Computed values

| crystal | space group | case | method | ionization potential (IP) [eV] | experimental value |
|---|---|---|---|---|---|
| wurtzite ZnS | P6_3mc | (10-10)-oriented surface, slab thickness = 13.1 Å | PBE+D3 | 5.93 | ZnS (phase not stated): ionisation energy = 7.5 eV |